Calculated properties

[r2SCAN meta-GGA] Pt-Al compound PtAl3 [Cmcm]: real part of the relative permittivity at 633 nm = -3.9, imaginary part of the relative permittivity at 633 nm = 24
[r2SCAN meta-GGA] Mg-Pd-Al compound Mg2Pd5Al [Pbam]: unsigned quadrupole coupling constant (QCC) of Al = 5.00 MHz, highest ν_NQR(Al) = 1.49 MHz
[r²SCAN+rVV10] Sn2SbTe4 [Cmmm]: Bader volume averaged over Sn sites = 24.0 Å^3, Bader volume averaged over Sb sites = 25.4 Å^3, Bader volume averaged over Te sites = 39.4 Å^3
[r2SCAN meta-GGA] V-Ni-Al compound VNi6Al [P4/mmm]: NN Ni–Ni separation = 2.46 Å, dNN(V–Ni) = 2.46 Å, dNN(Ni–Al) = 2.49 Å
[r²SCAN+rVV10] Sr5Sb3F [I4/mcm]: splitting of the top two valence bands = 0.00 eV
[r2SCAN meta-GGA] In3SeS3 [I-43m]: shear modulus G = 28.1 GPa, modulus of elasticity = 71.7 GPa, ν = 0.28, density = 5.30 g/cm³, incompressibility K = 53.5 GPa, universal elastic anisotropy index = 0.00
[r2SCAN meta-GGA] Ti-Pt-Cu compound TiPtCu [Cmcm]: average interband ε₂ between 800 and 2500 nm = 22
[r²SCAN+U] Co2MnFe3(PO4)6 [R3]: occupation n_3d per Co atom = 7.0, centroid of the occupied Co 3d PDOS (E_VBM = 0) = -3.69 eV, occupation n_3d per Mn atom = 4.8, centroid of the occupied Mn 3d PDOS (E_VBM = 0) = -4.45 eV, occupation n_3d per Fe atom = 5.6, centroid of the occupied Fe 3d PDOS (E_VBM = 0) = -5.61 eV
[r²SCAN+U shifted to the HSE06 gap] 2H-silver ferrite: calculated onset energy in excess of the band gap Eg = 0.27 eV, direct absorption onset at α = 10 μm⁻¹ = 2.91 eV, absorption coefficient at 589 nm from direct transitions = 0.00 per μm, ideal solar cell efficiency for a 0.5 μm thick absorber with direct absorption only = 6.6 %
[r2SCAN meta-GGA] Pd-Zn-In compound Pd12Zn3In [P4/mmm]: imaginary part of the interband dielectric function at 3 eV = 9.5, imaginary part of the interband dielectric function at 5 eV = 5.3
[r2SCAN meta-GGA] Ba12IrAg6 [R-3]: density of states at the Fermi level with spin-orbit coupling = 0.66 per eV per atom
[r²SCAN+rVV10] barium magnesium bismuth antimonide (Ba3Mg2Bi2Sb2) [C2/m]: partial DOS of Ba 5d states at EF per eV and Ba atom = 0.086, partial DOS of Bi 6s states at EF per eV and Bi atom = 0.001, partial DOS of Bi 6p states at EF per eV and Bi atom = 0.056, partial DOS of Sb 5s states at EF per eV and Sb atom = 0.013, partial DOS of Sb 5p states at EF per eV and Sb atom = 0.20
[r²SCAN+U] francisite-type ErCu3O2(SeO3)2Cl: occupation n_5d per Er atom = 1.1, centroid of the occupied Er 5d PDOS (E_VBM = 0) = -4.39 eV, occupation n_3d per Cu atom = 9.2, centroid of the occupied Cu 3d PDOS (E_VBM = 0) = -3.57 eV, occupation n_4p per Se atom = 2.1, centroid of the occupied Se 4p PDOS (E_VBM = 0) = -5.89 eV
[r²SCAN+rVV10] lead protactinium selenide (Pb2Pa2Se7) [Imm2]: occupation n_6s per Pb atom = 1.9, centroid of the occupied Pb 6s PDOS (E_VBM = 0) = -7.50 eV, occupation n_6p per Pb atom = 1.6, occupation n_6d per Pa atom = 2.7, occupation n_5f per Pa atom = 1.6, centroid of the occupied Pa 5f PDOS (E_VBM = 0) = -1.77 eV
[r2SCAN meta-GGA] Ti-Nb-Sn compound Ti3Nb2Sn [Cmmm]: calculated band-gap energy = 0.0 eV
[HSE06 hybrid DFT] strontium phosphide (SrP3) [C2/m]: calculated band-gap energy = 1.0 eV